Simulation summary

La₂YAl₃O₉ (space group Cmmm) (+2.4% (001) biaxial strain) was studied in SevenNet-0 (machine-learned potential), where its E(ε) − E(0) equals 12.79 meV atom⁻¹ and its average in-plane stress (σxx + σyy)/2 (tensile > 0) equals 7.630 GPa. InGa₅As₆ (space group P3m1) (uniaxial [0001] strain of -1%) was studied in MACE-MPA-0+D3(BJ) (machine-learned potential), where its E(ε) − E(0) equals 0.997 meV atom⁻¹ and its uniaxial stress σ (positive in tension) equals -1.346 GPa. Ga₃AlSb₄ (space group P3m1) ([11̄00]–[112̄0] shear strain: +0.75%) was studied in r2SCAN meta-GGA, where its E(ε) − E(0) equals 0.175 meV atom⁻¹ and its τ equals 0.260 GPa. delta′-Ti₂N (+1% (100) biaxial strain) was studied in PET-MAD-S 1.6 (machine-learned potential), where its E(ε) − E(0) equals 2.781 meV atom⁻¹ and its average in-plane stress (σxx + σyy)/2 (tensile > 0) equals 3.542 GPa. Within Stillinger-Weber (force field), Cd₂Zn₈S₈TeSe (space group Pm) (uniaxial [100] strain of +0.75%) is found to have an E(ε) − E(0) of 0.398 meV atom⁻¹ and a uniaxial stress σ (positive in tension) of 0.772 GPa. Within GGA-PBEsol, α-KHF2 (space group I4/mcm) (+1.5% uniaxial strain along [110], other dimensions held) is found to have an E(ε) − E(0) of 0.161 meV atom⁻¹ and a uniaxial stress σ (positive in tension) of 0.896 GPa. Within GGA-PBE, Cd2SeTe (space group P3m1) (-1.5% biaxial strain in the (0001) plane) is found to have an E(ε) − E(0) of 3.563 meV atom⁻¹ and an average in-plane stress (σxx + σyy)/2 (tensile > 0) of -1.104 GPa. Pb₄S₃Se (space group Cmmm) (+3% (001) biaxial strain) was studied in HSE06 hybrid DFT (remark: doubtful: it includes the strain energy of another functional's geometry), where its E(ε) − E(0) equals 23.61 meV atom⁻¹. Ni₂GaSb (space group Pmn2₁) (uniaxial [001] strain of +2.4%) was studied in MACE-MPA-0 (machine-learned potential), where its E(ε) − E(0) equals 0.803 meV atom⁻¹ and its uniaxial stress σ (positive in tension) equals 0.670 GPa. Within GGA-PBEsol, In₂Ga₃AlP₆ (space group Cm) (uniaxial [010] strain of +1.5%) is found to have an E(ε) − E(0) of 1.689 meV atom⁻¹ and a uniaxial stress σ (positive in tension) of 1.660 GPa. Within DFT-LDA, Ba₂ZrPbO₆ (space group I4/m) (+1.6% (001) biaxial strain) is found to have an E(ε) − E(0) of 6.007 meV atom⁻¹ and an average in-plane stress (σxx + σyy)/2 (tensile > 0) of 4.167 GPa. Pb₄SeTe₃ (space group R3̄m) (uniaxial [112̄0] strain of -3%) was studied in rev-vdW-DF2, where its E(ε) − E(0) equals 4.605 meV atom⁻¹ and its uniaxial stress σ (positive in tension) equals -1.435 GPa. La4Zr3O12 (space group R-3) (-1% biaxial strain in the (0001) plane) was studied in GGA-PBEsol, where its E(ε) − E(0) equals 3.075 meV atom⁻¹ and its average in-plane stress (σxx + σyy)/2 (tensile > 0) equals -3.464 GPa. Within MACE-MPA-0 (machine-learned potential), Pt₂ZnAg (space group P4/mmm) (-3% (001) biaxial strain) is found to have an E(ε) − E(0) of 16.30 meV atom⁻¹ and an average in-plane stress (σxx + σyy)/2 (tensile > 0) of -5.957 GPa. C-type Lu₂Si₂O₇ (+2% (001) biaxial strain) was studied in SevenNet-l3i5 (machine-learned potential), where its E(ε) − E(0) equals 6.755 meV atom⁻¹ and its average in-plane stress (σxx + σyy)/2 (tensile > 0) equals 4.188 GPa. TiMn4Al8 (space group I4/mmm) (+4.5% shear strain between [110] and [001]) was studied in SevenNet-0 (machine-learned potential), where its E(ε) − E(0) equals 3.422 meV atom⁻¹ and its τ equals 1.612 GPa.